| formula | space group | case | functional | remark | result |
|---|---|---|---|---|---|
| WGeSi(1 1 0) slab | I4mm, no. 107 | 6.9 Å thick film | PBEsol | - | N(E) within ~0.2 eV of EF 0.623 states/eV per atom |
| titanium cobalt germanide (Ti4Co7Ge6) | Im-3m, no. 229 | Co_Ti^× defect, 34-atom supercell, elemental reference states | PET-OMat-S (machine-learned potential) | - | formation energy E_f 2.3 eV |
| CdZnSe2 | Pmc21 | neutral Cd interstitial, 32-atom cell, from the pure elements | RPBE | doubtful | formation energy E_f 1.9 eV |
| TaW2SnSe3S5 | P3m1, no. 156 | - | r2SCAN | - | N(E) within ~0.4 eV of EF 0.299 states/eV per atom |
| Sn2Ge5Si5 | Pm, no. 6 | P_Si defect (site 3 of 5), site fraction 1/10 | PBEsol | doubtful | substitution energy -0.1 eV |
| AgHF2 | R-3m | neutral F interstitial, 52-atom cell | PBE | - | calculated widest band gap in the vicinity of the Fermi level 1.778 eV; calculated energy gap between occupied and unoccupied states 0.000 eV |
| ordered YSc0.5Ga0.5N2(11-20) slab | R3m, no. 160 | 4.9 Å thick film | HSE06 | - | calculated energy gap 1.7 eV |
| KAlSeTe | Fmmm, no. 69 | Cd_Al defect, site fraction 1/8 | LDA | - | calculated widest band gap in the vicinity of the Fermi level 1.961 eV; calculated energy gap between occupied and unoccupied states 0.000 eV |